DFT results

compound  case  method  remark  result
SiI2OCH3(ads) on TaSi2(10-12) with Si termination  -  rev-vdW-DF2  -  d(O–Si) in the adsorbate 1.79 angstrom; max. Si-I bond length (adsorbate) 2.63 angstrom
N on O's site in a stack of monoclinic ZrO2(010) between TiN(001) electrodes  9.8 Å from the electrode's outer plane at interface 1, in the monoclinic ZrO2, at a site bonded to 3 Zr, 9.2×10¹³ per cm²  HSE  one site in one model; not checked against measurements  formation energy with the electron reservoir at the electrode Fermi level and N2 and O2 molecules as the atomic reservoirs 3.00 eV